Computed values

amorphous-phase In2O3, In atom (bonded to 6 O; to 5 O without the defect; 2.88 Å from the defect) at interstitial H (charge -1; as a hydroxyl; nearest metals In at 2.6 Å, In at 2.7 Å, In at 2.7 Å, In at 2.7 Å and In at 2.9 Å); LAK on r2SCAN geometries (remark: such values missed their lab check, which had only other elements; a learned potential made the glass; it may ionize in a larger cell; metals trap two of the electrons, and in HSE06 such forms are almost never as stable as charge +1); ¹¹⁵In nuclear quadrupole coupling constant (C_Q) -211 MHz
amorphous In-Ga oxide (In:Ga = 2:1), In atom (bonded to 6 O; 3.85 Å from the defect) at interstitial H (charge -1; as H on metal; nearest metals In at 1.8 Å, In at 1.9 Å, In at 2.9 Å, In at 3.0 Å and Ga at 3.7 Å); r²SCAN (remark: such values missed their lab check, which had only other elements; a learned potential made the glass; usually not the lowest form at this charge); ¹¹⁵In nuclear quadrupole coupling constant (C_Q) 190 MHz; ηQ 0.20
a-InGaO (In:Ga = 1:1), In atom (bonded to 5 O; 3.64 Å from the defect) at an O vacancy (charge +2; the missing O was bonded to 1 In and 2 Ga; nearest metals Ga at 1.9 Å, Ga at 2.1 Å, In at 2.4 Å, In at 3.4 Å and In at 3.6 Å); HSE06 on r2SCAN geometries (remark: such values missed their lab check, which had only other elements; a learned potential made the glass); ¹¹⁵In nuclear quadrupole coupling constant (C_Q) 157 MHz
a-InGaO (In:Ga = 1:2), In atom (bonded to 6 O; to 5 O without the defect; 3.23 Å from the defect) at an O vacancy (charge +2; the missing O was bonded to 3 Ga; nearest metals Ga at 2.0 Å, Ga at 2.1 Å, Ga at 2.2 Å, In at 3.2 Å and Ga at 3.7 Å); HSE06 on r2SCAN geometries (remark: such values missed their lab check, which had only other elements; a learned potential made the glass; includes a lasting rearrangement of the glass; the sign means little, as η is near 1); ¹¹⁵In nuclear quadrupole coupling constant (C_Q) -317 MHz